Simulation summary

compound, symmetry, method, remark, result
Ru4Ga3Sn, P4/mmm, r2SCAN meta-GGA, -, mean Bader basin volume (Ru) 16.6 Å³; mean Bader basin volume (Ga) 11.2 Å³; mean Bader basin volume (Sn) 14.0 Å³
Rh2ZnSn4, #166, r2SCAN meta-GGA, -, bulk modulus 91 GPa
C13H11BF2N2O, #2, r2SCAN+rVV10 shifted to the HSE06 gap, -, refractive index at long wavelengths 1.83; electronic permittivity 3.33; refractive index at 589 nm 1.92; birefringence at long wavelengths 0.298; birefringence at 589 nm 0.409; Abbe number 9.9
CuRhIrS4, #74, r2SCAN meta-GGA, -, mean Bader charge (Cu) 0.59 e; mean Bader charge (Rh) 0.62 e; mean Bader charge (Ir) 0.66 e; mean Bader charge (S) -0.47 e
GdPtCrO6, #163, r2SCAN meta-GGA, -, magnetisation 0.85 T; spin polarisation at Fermi level 100 %
Nb5O12F, #51, r2SCAN meta-GGA, -, electron mass (along b) 0.29 m_e; electron mass (along c) 2.1 m_e; electron mass (along a) 2.8 m_e
CaIrGe, #14, r2SCAN meta-GGA, -, permittivity at 633 nm (ε1) 1.4; permittivity at 633 nm (ε2) 15
Rb3Ba2NpO6, C2/m, r2SCAN meta-GGA, -, effective density of valence states at 300 K 8e+20 per cm³; distance to the next valence band of its spin 0.50 eV; distance to the valence top of the other spin 2.00 eV
C12H14N2O3S, P-1, r2SCAN meta-GGA, -, r2SCAN gap without the coupling 3.44 eV
Sm(IO3)3, P21/c, r2SCAN meta-GGA, -, elastic constant (C44) 19.2 GPa; elastic constant (C55) 16.1 GPa; elastic constant (C66) 20.0 GPa; elastic constant (C15) 1.1 GPa; elastic constant (C25) -8.0 GPa; elastic constant (C35) -5.8 GPa
Sr2RhIr3Sn4, P-4m2, r2SCAN meta-GGA, -, mean Bader charge (Sr) 1.44 e; mean Bader charge (Rh) -0.69 e; mean Bader charge (Ir) -1.36 e; mean Bader charge (Sn) 0.48 e
CrPt9Zn2, #123, r2SCAN meta-GGA, -, mean Bader charge (Cr) 1.22 e; mean Bader charge (Pt) -0.31 e; mean Bader charge (Zn) 0.79 e
Ag2GaAl, #15, r2SCAN meta-GGA, -, interband ε2 (3 eV) 13; interband ε2 (5 eV) 3.2
SrNi4Au8, #139, r2SCAN meta-GGA, -, "sizes of spin moments (with spin-orbit coupling, Ni) 0.69 μB"
ZrTi2Rh, #71, r2SCAN meta-GGA, -, mean Bader basin volume (Zr) 16.5 Å³; mean Bader basin volume (Ti) 14.0 Å³; mean Bader basin volume (Rh) 24.8 Å³
Gd(HF)(BF4)2F, #11, r2SCAN meta-GGA, -, calculated band gap 6.1 eV
RbTaF6, #148, r2SCAN meta-GGA, -, formation energy -3.5 eV/atom
Li2CuI3, Cc, r2SCAN+rVV10, -, "electrons per atom (filled shells, Cu 3d) 9.9; band centre from the valence band top (filled shells, Cu 3d) -0.93 eV; electrons per atom (filled shells, I 5p) 5.6; band centre from the valence band top (filled shells, I 5p) -2.86 eV"
C5H7N3, #19, r2SCAN+rVV10, -, gap slope with pressure -68.2 meV/GPa; calculated gap slope with log volume 1.07 eV; calculated least direct gap slope with log volume 2.04 eV; hydrostatic bulk modulus 15.7 GPa
La3Cu4Zn7, C2/m, r2SCAN meta-GGA, -, interband ε2 (3 eV) 8.9; interband ε2 (5 eV) 6.9
AgAuTe, #12, HSE06 hybrid DFT, -, calculated band gap with spin-orbit coupling 0.00 eV
Ni7GaSb2As2, #139, r2SCAN meta-GGA, "metallic, and in good metals electrons carry most of the heat", bulk over shear modulus 2.28; longitudinal sound speed 5.05 km/s; transverse sound speed 2.66 km/s; mean sound speed 2.97 km/s; Debye temperature 357 K; minimum lattice thermal conductivity 0.94 W/(m K)
AmIrIn, #189, r2SCAN meta-GGA, -, "sizes of spin moments (with spin-orbit coupling, Am) 5.97 μB"
CrMnZn, #44, r2SCAN meta-GGA, -, states at the Fermi level 0.29 per eV per atom